Relaxed structures from a DFT study of an O vacancy near the interface of SiO2 on Si0.5Ge0.5(001) strained to Si

They can include metastable forms and reference structures, such as a clean host or a free molecule. Learned potentials proposed many of the starting structures, and made any amorphous part.

A periodic cell (Ge44H6O68Si89, charge +2), relaxed in r2SCAN:
207
Lattice="10.8886 0 0 0 10.8886 0 0.5626 0.159 30.5215" pbc="T T T"
O 2.872 8.167 0.128
O 8.393 2.672 0.246
Si 4.413 4.131 0.633
Si 1.706 7.087 0.575
Si 3.95 9.323 0.613
Si 1.332 1.239 0.696
Si 7.505 7.348 0.744
Si 9.148 9.098 0.728
Si 7.306 1.543 0.76
Si 9.47 3.787 0.818
Si 2.816 5.398 1.863
Ge 5.631 8.23 1.935
Si 8.324 5.498 1.98
Ge 0.144 8.23 1.954
Si 2.828 10.883 1.995
Ge 5.731 2.787 2.051
Si 8.302 10.819 2.113
Ge 0.128 2.643 2.163
Ge 4.213 6.773 3.294
Ge 4.225 1.39 3.356
Si 1.542 4.093 3.384
Ge 9.716 6.796 3.415
Si 1.495 9.559 3.408
Ge 9.637 1.277 3.541
Si 7.028 4.164 3.453
Si 6.887 9.559 3.469
Si 2.877 8.182 4.739
Si 2.891 2.772 4.787
Si 8.325 2.771 4.849
Ge 0.175 5.403 4.843
Ge 5.564 5.443 4.824
Si 8.309 8.197 4.79
Ge 0.153 10.814 4.922
Ge 5.538 10.901 4.865
Ge 1.548 1.39 6.213
Ge 6.962 1.402 6.235
Si 4.196 4.097 6.222
Si 9.665 4.079 6.244
Ge 1.564 6.825 6.202
Ge 6.972 6.833 6.212
Si 4.155 9.522 6.205
Si 9.611 9.497 6.258
Si 2.866 5.434 7.64
Si 8.299 5.419 7.617
Ge 0.145 8.177 7.639
Ge 5.569 8.223 7.628
Si 2.84 10.864 7.627
Si 8.286 10.877 7.642
Ge 0.154 2.751 7.661
Ge 5.58 2.782 7.653
Ge 4.171 1.376 9.008
Si 1.538 4.094 9.043
Si 6.976 4.11 9.047
Ge 4.192 6.829 9.047
Ge 9.637 6.783 9.026
Si 1.504 9.54 9.035
Si 6.937 9.562 9.042
Ge 9.626 1.365 9.055
Si 2.873 2.761 10.449
Si 8.283 8.185 10.396
Ge 5.538 10.904 10.447
Si 8.292 2.769 10.469
Ge 5.592 5.44 10.46
Ge 11.02 5.396 10.453
Si 2.839 8.221 10.455
Ge 11.016 10.857 10.469
Ge 1.543 1.371 11.847
Si 4.205 4.106 11.85
Ge 1.518 6.795 11.843
Si 9.584 9.501 11.804
Ge 6.897 1.42 11.864
Si 9.646 4.081 11.879
Ge 6.984 6.832 11.864
Si 4.15 9.59 11.852
Ge 10.934 8.137 13.21
Ge 5.559 8.258 13.205
Si 8.21 10.827 13.163
Ge 11.045 2.733 13.267
Ge 5.544 2.828 13.349
Si 2.884 5.428 13.255
Si 8.318 5.433 13.283
Si 2.841 10.905 13.324
Ge 9.575 1.265 14.513
Si 1.567 4.082 14.647
Ge 4.219 6.878 14.627
Si 1.426 9.465 14.558
Si 7 4.16 14.734
Si 6.903 9.561 14.651
Ge 4.149 1.445 14.786
Ge 9.616 6.793 14.753
Si 10.897 10.732 15.876
Si 8.361 2.689 15.98
Si 2.762 8.201 15.986
Ge 11.105 5.397 16.075
Ge 5.753 5.696 16.099
Si 8.243 8.256 16.079
Ge 5.625 10.963 16.111
Si 2.988 3.002 16.223
O 1.031 0.908 16.586
Si 10.063 3.637 17.268
Si 3.972 9.715 17.26
Si 7.294 1.198 17.425
Si 4.179 4.609 17.371
Si 1.778 6.591 17.401
Si 9.4 9.765 17.395
Si 0.78 2.01 17.747
O 2.277 2.653 17.719
Ge 6.856 7.194 17.717
O 3.012 5.64 17.913
O 8.376 10.949 17.926
H 3.083 10.652 18.006
H 9.616 4.071 18.607
O 6.768 2.028 18.737
O 4.962 3.996 18.667
O 0.998 7.144 18.726
O 9.937 8.965 18.736
Si 5.282 8.629 18.769
O 11.228 1.194 19.076
Si 6.263 3.409 19.406
O 7.484 4.498 19.476
Si 10.567 7.669 19.483
Si 7.88 6.067 19.602
O 9.459 6.462 19.616
O 5.973 9.807 19.708
O 4.438 7.659 19.812
Si 10.929 1.161 20.657
O 5.822 3.122 20.923
O 9.333 1.036 20.986
O 11.035 8.098 20.971
Si 3.686 8.303 21.121
Si 5.688 10.309 21.227
O 4.763 0.738 21.314
O 0.641 2.522 21.267
O 7.452 6.379 21.256
O 0.741 10.719 21.282
O 3.258 2.836 21.603
Si 4.748 2.28 21.781
O 3.011 7.098 21.926
O 7.093 10.658 21.913
O 4.868 9.093 21.975
Si 11.007 9.383 21.953
O 1.61 4.816 22.096
Si 8.628 0.154 22.161
Si 1.785 3.192 22.178
O 9.449 9.657 22.317
Si 7.412 5.919 22.751
Si 2.413 5.966 22.886
O 7.06 4.452 23.167
O 5.274 2.465 23.316
O 0.931 9.049 23.305
O 8.726 0.999 23.526
O 3.703 5.283 23.601
O 1.557 2.616 23.665
O 7.747 6.933 23.901
O 1.501 6.609 24.052
Si 6.243 3.399 24.192
H 1.995 3.037 24.412
Si 0.768 7.977 24.503
O 10.096 7.627 24.699
Si 8.174 1.171 25.024
O 7.277 2.527 25.041
O 5.435 4.342 25.208
Si 4.011 5.109 25.178
Si 8.68 7.197 25.276
O 7.276 10.764 25.427
O 2.81 4.197 25.777
O 4.13 6.55 25.868
O 1.352 8.554 25.87
O 9.431 1.396 26.004
O 8.745 5.768 26.025
O 8.058 8.361 26.189
O 5.53 8.794 26.209
H 2.834 10.56 26.319
Si 6.955 9.54 26.445
O 0.831 2.689 26.653
Si 4.624 7.655 26.947
Si 2.189 9.412 26.963
Si 10.239 2.21 27.141
Si 2.109 3.567 27.104
O 9.411 3.571 27.476
Si 9.028 5.146 27.511
O 3.33 8.404 27.565
O 3.202 2.619 27.811
O 5.352 4.169 27.93
O 6.976 10.166 27.937
O 1.708 4.782 28.077
O 10.256 6.013 28.146
O 5.5 6.848 28.052
O 1.175 9.944 28.105
O 5.456 1.463 28.245
O 10.428 1.174 28.373
O 7.676 5.333 28.363
Si 4.637 2.829 28.52
Si 6.09 5.449 28.625
Si 6.208 0.234 29
Si 0.644 5.53 29.036
Si 11.067 10.748 29.093
O 9.935 9.733 29.669
O 1.441 6.732 29.764
H 7.764 7.285 29.834
O 5.128 10.219 29.804
O 7.292 0.909 29.979
O 4.457 3.129 30.104
O 10.944 4.468 30.092
H 2.445 2.267 30.177
O 5.806 5.375 30.224
O 0.952 0.311 30.434

A periodic cell (Ge44H6O68Si89, charge +2), relaxed in r2SCAN:
207
Lattice="10.8886 0 0 0 10.8886 0 0.5626 0.159 30.5215" pbc="T T T"
O 2.92 8.125 0.171
O 8.41 2.628 0.273
Si 4.447 4.021 0.604
Si 1.774 7.024 0.591
Si 4.014 9.272 0.616
Si 1.351 1.156 0.656
Si 7.347 1.463 0.747
Si 9.191 9.005 0.725
Si 7.516 7.283 0.754
Si 9.474 3.726 0.894
Si 2.859 5.316 1.861
Ge 5.743 2.692 2.047
Si 8.307 5.442 2.018
Ge 0.172 8.15 1.965
Ge 5.655 8.168 1.963
Si 2.862 10.844 1.982
Si 8.339 10.745 2.11
Ge 0.141 2.532 2.175
Ge 4.212 6.72 3.296
Ge 4.222 1.347 3.364
Si 1.538 4.035 3.361
Ge 9.71 6.755 3.426
Si 1.501 9.524 3.385
Si 6.995 4.109 3.453
Si 6.896 9.522 3.468
Ge 9.626 1.22 3.559
Si 2.867 8.145 4.735
Si 2.88 2.738 4.79
Ge 0.171 5.351 4.834
Ge 5.548 5.401 4.838
Si 8.307 8.166 4.801
Si 8.305 2.731 4.855
Ge 0.154 10.761 4.929
Ge 5.537 10.862 4.866
Ge 1.514 1.375 6.204
Ge 6.925 1.386 6.237
Si 4.157 4.084 6.226
Si 9.634 4.064 6.231
Ge 1.527 6.804 6.189
Ge 6.941 6.819 6.204
Si 4.128 9.506 6.192
Si 9.585 9.482 6.265
Si 2.825 5.429 7.646
Si 8.267 5.413 7.611
Ge 5.533 8.213 7.622
Ge 10.999 8.155 7.645
Si 2.809 10.854 7.62
Si 8.251 10.871 7.649
Ge 11.005 2.74 7.656
Ge 5.541 2.771 7.659
Ge 4.106 1.389 9.003
Ge 9.568 1.387 9.049
Si 1.47 4.109 9.036
Si 6.918 4.131 9.031
Ge 9.568 6.798 9.024
Ge 4.134 6.85 9.036
Si 1.451 9.552 9.017
Si 6.873 9.576 9.032
Si 2.805 2.78 10.449
Si 8.207 8.205 10.401
Ge 5.471 10.921 10.449
Si 8.23 2.8 10.464
Ge 10.95 5.417 10.455
Ge 5.534 5.468 10.451
Si 2.782 8.246 10.452
Ge 10.961 10.875 10.453
Ge 1.452 1.407 11.836
Ge 6.802 1.483 11.834
Si 4.118 4.161 11.825
Ge 1.43 6.846 11.819
Si 9.501 9.553 11.779
Si 9.553 4.13 11.88
Ge 6.881 6.882 11.868
Si 4.061 9.633 11.857
Si 8.115 10.891 13.124
Si 2.784 5.482 13.235
Ge 10.854 8.198 13.188
Ge 5.447 8.296 13.238
Si 2.75 0.072 13.335
Ge 10.952 2.769 13.264
Ge 5.459 2.898 13.329
Si 8.219 5.494 13.291
Ge 9.436 1.346 14.495
Si 1.467 4.139 14.619
Ge 4.054 6.935 14.643
Si 1.3 9.543 14.557
Si 6.811 9.655 14.614
Si 6.866 4.252 14.738
Ge 9.525 6.88 14.724
Ge 4.042 1.55 14.76
Si 10.773 10.841 15.868
Si 8.244 2.787 15.971
Ge 10.994 5.451 16.031
Si 2.589 8.265 16.017
Si 8.176 8.378 16.028
Ge 5.528 0.181 16.067
Ge 5.597 5.78 16.11
Si 2.896 3.112 16.229
O 0.883 1.089 16.492
Si 3.794 9.879 17.158
Si 9.924 3.751 17.282
Si 7.16 1.331 17.429
Si 1.565 6.656 17.45
Si 9.283 9.898 17.406
Si 4.031 4.723 17.452
Ge 6.738 7.339 17.567
Si 0.661 2.118 17.732
O 2.161 2.752 17.698
O 8.26 0.204 17.9
H 2.912 10.847 17.863
O 2.832 5.741 17.951
H 9.43 4.268 18.576
Si 5.193 8.857 18.595
O 6.626 2.204 18.696
O 0.622 7.096 18.699
O 9.791 9.107 18.741
O 4.763 4.104 18.765
O 11.171 1.23 19.023
Si 6.108 3.535 19.477
O 7.261 4.69 19.493
Si 10.304 7.783 19.543
O 5.952 10.027 19.478
Si 7.479 6.307 19.606
O 4.418 7.896 19.666
O 9.043 6.767 19.797
Si 11.042 1.328 20.639
O 6.487 6.805 20.831
O 10.969 8.258 20.934
O 0.886 2.7 21.032
O 5.728 3.121 20.975
O 9.486 1.378 21.087
Si 5.083 7.616 21.122
Si 5.835 10.416 21.063
O 4.726 0.667 21.332
O 0.788 10.853 21.264
O 7.214 0.158 21.552
O 2.013 4.999 21.789
O 5.459 9.031 21.828
Si 4.802 2.18 21.919
Si 10.977 9.539 21.928
O 3.303 2.712 21.969
O 3.94 6.888 21.955
Si 8.676 0.426 22.12
Si 1.857 3.4 22.114
O 9.432 9.892 22.247
Si 2.854 6.004 22.74
Si 8.14 5.391 22.983
O 0.839 9.182 23.299
O 5.486 2.209 23.383
O 8.623 1.129 23.562
O 1.17 3.134 23.551
O 7.153 4.276 23.667
O 3.764 5.056 23.677
O 1.88 6.857 23.698
O 8.028 6.697 24.023
Si 6.266 3.166 24.43
H 1.602 3.45 24.351
Si 0.977 8.003 24.392
O 10.43 7.419 24.838
Si 8.208 1.048 25.113
Si 4.008 4.93 25.251
Si 8.943 7.022 25.319
O 7.173 2.25 25.404
O 5.22 3.9 25.414
O 7.506 10.506 25.419
O 1.683 8.592 25.71
O 2.648 4.273 25.857
O 4.292 6.373 25.9
O 9.526 1.285 26.023
O 8.991 5.594 26.11
O 5.753 8.582 26.22
O 8.331 8.179 26.296
Si 7.181 9.319 26.466
H 3.06 10.559 26.516
O 0.914 2.532 26.718
Si 4.787 7.497 26.946
Si 2.389 9.332 26.956
Si 10.318 2.064 27.184
Si 2.162 3.45 27.155
O 9.527 3.418 27.622
Si 9.179 5.007 27.591
O 3.503 8.286 27.551
O 3.365 2.534 27.708
O 7.107 10.023 27.945
O 5.571 4.028 27.995
O 5.622 6.714 28.108
O 1.272 9.745 28.079
O 10.399 5.883 28.231
O 5.549 1.327 28.255
O 1.803 4.524 28.303
O 10.512 0.995 28.394
Si 4.762 2.716 28.487
O 7.839 5.249 28.462
Si 6.246 5.335 28.673
Si 6.321 10.989 28.973
Si 0.757 5.413 29.134
Si 11.178 10.567 29.062
O 10.032 9.579 29.673
O 1.567 6.659 29.77
H 7.761 7.238 29.848
O 5.238 10.109 29.813
O 7.386 0.798 29.974
H 2.416 2.229 30.148
O 4.486 3.031 30.072
O 11.02 4.476 30.281
O 5.904 5.264 30.273
O 1.076 11.032 30.406

A periodic cell (Ge44H6O68Si89, charge +2), relaxed in r2SCAN:
207
Lattice="10.8886 0 0 0 10.8886 0 0.5626 0.159 30.5215" pbc="T T T"
O 2.838 8.18 0.113
O 8.35 2.686 0.253
Si 1.662 7.105 0.54
Si 4.376 4.167 0.61
Si 3.924 9.338 0.569
Si 1.296 1.238 0.652
Si 7.261 1.55 0.734
Si 7.484 7.354 0.736
Si 9.118 9.12 0.705
Si 9.421 3.807 0.81
Si 2.78 5.418 1.856
Ge 0.115 8.247 1.944
Ge 5.603 8.239 1.913
Ge 5.695 2.806 2.034
Si 8.29 5.509 1.996
Si 2.8 10.891 1.97
Ge 0.101 2.646 2.133
Si 8.272 10.832 2.105
Ge 4.205 1.39 3.335
Ge 4.194 6.779 3.277
Si 1.52 4.088 3.364
Si 7.001 4.159 3.449
Ge 9.706 6.8 3.409
Si 1.484 9.56 3.391
Ge 9.622 1.283 3.521
Si 6.868 9.555 3.454
Si 2.868 8.183 4.741
Si 2.874 2.768 4.782
Ge 0.166 5.399 4.841
Ge 5.546 5.448 4.823
Si 8.297 8.196 4.792
Si 8.312 2.769 4.853
Ge 0.141 10.815 4.912
Ge 5.525 10.902 4.857
Ge 1.544 1.376 6.21
Ge 6.96 1.386 6.231
Si 4.192 4.087 6.214
Si 9.664 4.069 6.241
Ge 1.566 6.81 6.199
Ge 6.971 6.82 6.212
Si 4.158 9.514 6.204
Si 9.613 9.49 6.253
Si 8.305 5.407 7.63
Ge 0.15 8.165 7.644
Ge 5.573 8.209 7.641
Si 2.844 10.852 7.638
Ge 0.156 2.738 7.671
Ge 5.582 2.772 7.658
Si 2.873 5.421 7.652
Si 8.292 10.865 7.654
Ge 4.189 1.355 9.015
Si 1.554 4.071 9.049
Ge 9.655 6.764 9.032
Si 1.517 9.518 9.042
Si 6.954 9.538 9.05
Ge 9.64 1.343 9.067
Si 6.989 4.086 9.054
Ge 4.212 6.801 9.062
Si 8.304 8.16 10.418
Si 2.894 2.736 10.47
Si 8.308 2.746 10.494
Ge 5.614 5.41 10.493
Ge 11.046 5.379 10.471
Si 2.86 8.199 10.475
Ge 11.035 10.834 10.495
Ge 5.561 10.885 10.467
Si 9.612 9.467 11.831
Ge 1.578 1.337 11.864
Ge 6.923 1.391 11.889
Si 4.237 4.057 11.882
Si 9.678 4.054 11.89
Ge 1.557 6.764 11.861
Ge 7.018 6.801 11.885
Si 4.184 9.558 11.868
Ge 10.979 8.103 13.242
Ge 5.595 8.227 13.24
Si 8.231 10.788 13.197
Ge 11.086 2.707 13.291
Si 2.93 5.4 13.287
Si 8.359 5.401 13.316
Ge 5.573 2.773 13.41
Si 2.883 10.873 13.357
Ge 9.623 1.224 14.515
Si 1.489 9.421 14.586
Si 1.618 4.049 14.671
Ge 4.284 6.827 14.664
Si 6.934 9.521 14.699
Si 7.038 4.129 14.765
Ge 9.669 6.756 14.782
Ge 4.192 1.366 14.86
Si 10.96 10.705 15.891
Si 8.402 2.635 15.984
Si 2.825 8.146 16.02
Ge 11.153 5.35 16.119
Si 8.299 8.219 16.106
Ge 5.843 5.689 16.161
Ge 5.633 10.848 16.231
Si 3.054 2.98 16.261
O 1.095 0.906 16.556
Si 10.091 3.587 17.284
Si 7.348 1.143 17.442
Si 4.269 4.578 17.42
Si 1.847 6.545 17.434
Si 4.01 9.551 17.436
Si 9.474 9.729 17.411
Si 0.829 1.979 17.75
O 2.319 2.64 17.735
Ge 6.998 7.151 17.791
O 3.095 5.612 17.94
O 8.444 10.908 17.931
H 3.087 10.514 18.102
H 9.637 4.007 18.62
O 6.857 2.01 18.721
O 5.052 3.961 18.7
O 1.107 7.149 18.741
O 10.022 8.924 18.724
Si 5.408 8.504 18.964
O 0.386 1.137 19.051
Si 6.359 3.368 19.448
O 7.565 4.462 19.514
Si 10.664 7.645 19.507
O 9.601 6.41 19.582
Si 8.014 6.023 19.715
O 5.991 9.821 19.766
O 4.932 7.442 20.118
Si 10.998 1.239 20.647
O 5.895 2.969 20.92
O 9.409 1.2 20.993
O 11.145 8.15 20.961
O 0.73 2.646 21.107
O 7.627 6.414 21.25
Si 5.738 10.356 21.288
O 0.776 10.801 21.313
O 4.659 0.666 21.378
O 3.303 2.897 21.472
Si 4.733 2.24 21.772
Si 4.869 7.532 21.766
O 7.117 10.969 21.826
O 1.748 4.985 21.863
Si 10.997 9.448 21.921
Si 1.851 3.356 22.024
Si 8.675 0.267 22.108
O 3.305 7.228 22.102
O 9.404 9.71 22.096
O 5.218 9.086 22.155
Si 6.738 6.268 22.63
Si 2.469 6.059 22.836
O 6.674 4.693 23.072
O 5.176 2.476 23.312
O 0.794 9.142 23.343
O 1.545 2.85 23.524
O 8.847 0.93 23.562
O 3.6 5.211 23.64
O 1.432 6.669 23.907
O 7.458 7.04 23.885
Si 6.15 3.523 24.078
H 1.983 3.252 24.28
Si 0.612 7.96 24.431
O 9.949 7.564 24.54
O 7.312 2.657 24.793
Si 8.112 1.259 24.952
Si 8.491 7.239 25.123
Si 3.954 5.088 25.203
O 5.327 4.253 25.272
O 7.14 10.9 25.379
O 2.711 4.242 25.818
O 4.106 6.561 25.837
O 1.151 8.447 25.868
O 9.288 1.464 26.044
O 8.602 5.866 26.005
O 8.016 8.478 26.076
H 2.634 10.499 26.121
O 5.463 8.852 26.187
Si 6.894 9.62 26.354
O 0.742 2.703 26.666
Si 4.554 7.702 26.896
Si 2.038 9.378 26.854
Si 10.132 2.271 27.143
Si 2.017 3.581 27.113
O 9.342 3.659 27.473
Si 8.931 5.235 27.459
O 3.227 8.435 27.477
O 3.119 2.645 27.837
O 5.257 4.229 27.946
O 6.93 10.224 27.874
O 1.081 9.981 28.027
O 1.615 4.789 28.102
O 10.169 6.077 28.134
O 5.4 6.915 28.054
O 5.403 1.514 28.249
O 10.336 1.229 28.387
O 7.593 5.395 28.358
Si 4.566 2.871 28.511
Si 6.009 5.516 28.604
Si 6.169 0.265 28.948
Si 0.551 5.577 29.01
Si 11.004 10.784 29.037
O 1.374 6.768 29.749
O 9.891 9.76 29.659
H 7.759 7.267 29.83
O 5.102 10.235 29.772
O 7.249 0.914 29.965
O 4.41 3.157 30.109
O 10.862 4.54 30.103
H 2.422 2.286 30.164
O 5.744 5.432 30.219
O 0.931 0.315 30.378

A periodic cell (Ge44H6O68Si89, charge +1, net moment 1 μB), relaxed in r2SCAN:
207
Lattice="10.8886 0 0 0 10.8886 0 0.5626 0.159 30.5215" pbc="T T T"
O 2.876 8.163 0.126
O 8.394 2.672 0.244
Si 1.708 7.087 0.589
Si 3.949 9.321 0.626
Si 1.336 1.246 0.712
Si 4.412 4.13 0.651
Si 9.152 9.098 0.745
Si 7.305 1.546 0.773
Si 9.465 3.786 0.831
Si 7.509 7.353 0.756
Si 2.811 5.396 1.867
Ge 5.631 8.232 1.942
Si 8.324 5.498 1.985
Ge 0.15 8.23 1.962
Si 2.828 10.883 2.001
Ge 5.735 2.79 2.061
Si 8.298 10.821 2.116
Ge 0.121 2.643 2.172
Ge 4.211 6.771 3.304
Ge 4.225 1.39 3.366
Si 1.54 4.093 3.396
Ge 9.716 6.796 3.424
Si 1.496 9.561 3.423
Si 7.031 4.169 3.468
Si 6.886 9.561 3.479
Ge 9.631 1.274 3.554
Si 2.878 8.182 4.737
Si 2.892 2.773 4.787
Si 8.327 2.772 4.849
Ge 0.173 5.403 4.848
Ge 5.561 5.441 4.826
Si 8.309 8.199 4.788
Ge 0.151 10.816 4.925
Ge 5.537 10.902 4.87
Ge 1.548 1.393 6.22
Ge 6.963 1.406 6.241
Si 4.194 4.095 6.232
Ge 1.565 6.828 6.208
Ge 6.973 6.836 6.216
Si 4.153 9.52 6.212
Si 9.663 4.077 6.253
Si 9.61 9.495 6.265
Ge 5.581 2.782 7.65
Si 2.863 5.434 7.634
Si 8.296 5.419 7.611
Ge 0.143 8.178 7.635
Ge 5.572 8.225 7.624
Si 2.837 10.864 7.62
Si 8.285 10.877 7.636
Ge 0.156 2.753 7.659
Ge 4.171 1.372 9.008
Si 1.538 4.097 9.047
Si 6.975 4.11 9.05
Ge 4.193 6.827 9.046
Ge 9.637 6.78 9.025
Si 1.503 9.541 9.036
Si 6.938 9.563 9.044
Ge 9.626 1.363 9.055
Si 2.875 2.761 10.438
Ge 11.018 5.395 10.446
Si 2.84 8.222 10.443
Si 8.285 8.186 10.387
Ge 5.537 10.903 10.439
Si 8.294 2.769 10.46
Ge 5.59 5.439 10.453
Ge 11.015 10.857 10.461
Ge 1.543 1.373 11.841
Si 4.205 4.104 11.846
Ge 1.517 6.798 11.836
Si 9.584 9.502 11.801
Si 4.149 9.588 11.848
Ge 6.897 1.419 11.858
Si 9.645 4.08 11.876
Ge 6.984 6.833 11.857
Si 2.882 5.428 13.242
Ge 10.938 8.14 13.199
Ge 5.56 8.258 13.193
Si 8.209 10.826 13.155
Ge 11.046 2.735 13.254
Ge 5.544 2.826 13.34
Si 8.317 5.433 13.271
Si 2.84 10.904 13.312
Ge 9.578 1.264 14.505
Si 1.567 4.082 14.639
Ge 4.219 6.879 14.616
Si 1.426 9.467 14.554
Si 6.901 9.561 14.644
Si 7 4.159 14.725
Ge 9.616 6.795 14.741
Ge 4.149 1.441 14.78
Si 10.897 10.732 15.868
Si 8.36 2.689 15.969
Si 2.765 8.202 15.979
Ge 11.104 5.399 16.062
Ge 5.752 5.693 16.087
Si 8.243 8.255 16.066
Ge 5.624 10.96 16.107
Si 2.987 3 16.212
O 1.026 0.901 16.597
Si 10.061 3.639 17.257
Si 3.969 9.718 17.262
Si 7.296 1.198 17.414
Si 4.177 4.608 17.357
Si 1.778 6.59 17.387
Si 9.397 9.764 17.381
Si 0.777 2.017 17.742
O 2.275 2.657 17.713
Ge 6.848 7.2 17.702
O 3.011 5.639 17.908
O 8.378 10.95 17.923
H 3.074 10.66 17.991
H 9.614 4.07 18.597
O 6.772 2.029 18.732
O 4.959 3.994 18.657
O 0.998 7.141 18.718
O 9.936 8.966 18.727
Si 5.278 8.623 18.77
O 11.231 1.214 19.085
Si 6.262 3.41 19.393
O 7.48 4.502 19.475
Si 10.566 7.668 19.467
Si 7.874 6.074 19.589
O 9.456 6.464 19.61
O 5.979 9.799 19.712
O 4.447 7.654 19.825
Si 10.924 1.167 20.66
O 5.819 3.124 20.913
O 9.327 1.041 20.99
O 11.036 8.097 20.958
Si 3.679 8.307 21.116
Si 5.684 10.308 21.225
O 4.758 0.74 21.299
O 0.633 2.52 21.293
O 7.454 6.384 21.253
O 0.731 10.72 21.28
O 3.255 2.837 21.594
Si 4.746 2.281 21.767
O 3.009 7.103 21.932
Si 10.997 9.379 21.94
O 7.082 10.672 21.921
O 4.857 9.102 21.972
O 1.61 4.818 22.103
Si 8.622 0.151 22.158
Si 1.788 3.194 22.185
O 9.436 9.647 22.296
Si 7.411 5.921 22.747
Si 2.416 5.971 22.888
O 7.052 4.455 23.162
O 5.271 2.463 23.304
O 0.915 9.047 23.296
O 8.739 0.98 23.533
O 3.701 5.282 23.607
O 1.582 2.62 23.677
O 7.747 6.929 23.902
O 1.5 6.613 24.054
Si 6.238 3.396 24.183
H 2.012 3.056 24.42
Si 0.764 7.98 24.499
O 10.093 7.626 24.704
Si 8.176 1.167 25.025
O 7.279 2.523 25.023
O 5.431 4.33 25.206
Si 4.011 5.106 25.183
Si 8.677 7.195 25.28
O 7.274 10.765 25.433
O 2.808 4.201 25.786
O 4.14 6.55 25.867
O 1.352 8.569 25.859
O 9.43 1.401 26.006
O 8.744 5.769 26.031
O 8.053 8.363 26.189
O 5.527 8.797 26.217
H 2.841 10.562 26.328
Si 6.952 9.543 26.455
O 0.83 2.692 26.66
Si 4.622 7.654 26.953
Si 2.186 9.415 26.966
Si 10.238 2.211 27.149
Si 2.107 3.57 27.116
O 9.406 3.572 27.476
Si 9.027 5.148 27.521
O 3.322 8.397 27.56
O 3.202 2.623 27.818
O 5.35 4.17 27.932
O 6.976 10.17 27.943
O 1.705 4.787 28.083
O 10.257 6.013 28.148
O 5.499 6.847 28.055
O 1.165 9.945 28.1
O 5.452 1.461 28.244
O 10.425 1.171 28.374
O 7.672 5.334 28.365
Si 4.638 2.828 28.531
Si 6.086 5.448 28.637
Si 6.204 0.236 29.013
Si 0.642 5.532 29.051
Si 11.067 10.749 29.103
O 9.939 9.736 29.68
O 1.439 6.735 29.771
H 7.767 7.295 29.844
O 5.125 10.217 29.808
O 7.288 0.918 29.982
O 4.466 3.128 30.11
O 10.937 4.465 30.094
H 2.448 2.282 30.199
O 5.802 5.375 30.23
O 0.968 0.32 30.426
